Calculated properties

Within rev-vdW-DF2, a neutral missing selenium atom (site 1 of 3) in Ti5Se8 (C2/m) (supercell size: 26 atoms, chemical potential limit: Se-rich) (remark: doubtful: it includes the strain energy of another functional's geometry) is found to have a defect formation energy of 3.54 eV. The (0001) surface of Ga3Bi (P63/mmc) (9.2 Å film) was studied in r²SCAN (remark: doubtful), where its density of states within about 0.2 eV of the Fermi level equals 0.312 states/eV per atom. Within optB88-vdW, a 2D form of Ta2CSeTe (P3m1) (layer count 1) is found to have a computed band gap of 0.00 eV. The (110) surface of VTaNbC3 (I4mm) (4.4 Å film) was studied in r²SCAN, where its surface energy equals 1.67 J/m2. La4In2O(100) surface (I4/mmm) (7.3 Å thick film) was studied in HSE06 (remark: doubtful: it includes the strain energy of another functional's geometry), where its surface energy equals 0.90 J/m2. Within GGA-PBEsol, Ti substituting for Zr (site 2 of 3) in Zr3W3Al2C4 (P3m1) (1 in 12) is found to have a substitution energy of -0.04 eV. Within rVV10, I substituting for Te (site 1 of 3) in Hf2TiTe6 (P-3m1) (1 in 24) is found to have a substitution energy of -0.44 eV. Within r²SCAN, a germanium substitutional on aluminum in Ca2Zn3Ga4Al (P-4m2) (site fraction 1/4) is found to have a density of states within about 0.4 eV of the Fermi level of 0.273 states/eV per atom. A 2D form of beta-copper(I) iodide (P-3m1) (3-layer stack) was studied in HSE06+D3, where its ionization energy equals 5.63 eV. In experiments on CuI (F-43m), the ionisation energy is 5.2 eV. Within HSE06, CaCoNi2Ga4(11-20) surface (R-3m) (8.0 Å thick film) is found to have a computed band gap of 0.00 eV. MgY2Se3(110) surface (I4/mmm) (11.2 Å thick film) was studied in mBEEF (remark: doubtful: it includes the strain energy of another functional's geometry), where its surface energy equals 0.40 J/m2. The (100) surface of WRuNi2 (I4/mmm) (7.3 Å film) was studied in optPBE-vdW, where its work function equals 4.81 eV. Within r2SCAN+D3(BJ)-ATM, Ti2Ru (Cmcm) is found to have a density of states within about 0.4 eV of the Fermi level of 0.719 states/eV per atom. Within HISS+SOC, the (110) surface of TiIrZn2 (F-43m) (12.9 Å film) (remark: doubtful: the cells may differ in a second way, such as a distortion that only some of them made, so their differences needn't come from the stated change) is found to have a density of states within about 0.2 eV of the Fermi level of 0.372 states/eV per atom. TaNb2CN2 (P3m1) was studied in r2SCAN+SOC, where its density of states within about 0.4 eV of the Fermi level equals 0.299 states/eV per atom. A (100) film of Sc3SiSe (about 15 Å thick (on the ordered crystal's own axes)) was studied in HSE06, where its work function equals 2.97 eV. HfVSn2O8 (Immm) was studied in PBEsol+U, where its volume equals 11.7 Å³/atom. A neutral manganese antisite on the iron site (next to 12 Ni) in MnFe3Ni8 (F222) (36-atom supercell) was studied in BEEF-vdW, where its density of states within about 0.4 eV of the Fermi level equals 1.001 states/eV per atom, its spin polarisation near the Fermi level equals -36.05 %, its net spin moment of the cell equals 48.5 μB and its largest spin moment on one atom equals 3.203 μB. Within PET-OMAD-S (machine-learned potential), a neutral missing gold atom in Sc2AuGa3 (P3m1) (36-atom supercell, elemental reference states) is found to have a defect formation energy of 2.36 eV. TaTi5WCo5 (Imm2) was studied in GGA-PBEsol, where its net moment equals 0.20 μB/atom. Within HSE06, CaAg2Ga2(100) surface (P4/nmm) (8.6 Å thick film) is found to have a work function of 3.84 eV. TaMoS3Se (Cm) was studied in rVV10, where its bulk modulus equals 54 GPa. A neutral nitrogen interstitial defect in Sc6Au5Ga (C2/m) (36-atom supercell, elemental reference states) was studied in r2SCAN+SOC (remark: doubtful: it includes the strain energy of another functional's geometry), where its defect formation energy equals -1.53 eV. Within r2SCAN+SOC, a neutral missing iridium atom in Ta2NbIr (P4_2/mmc) (32-atom supercell, elemental reference states) (remark: doubtful: it includes the strain energy of another functional's geometry) is found to have a defect formation energy of 6.08 eV.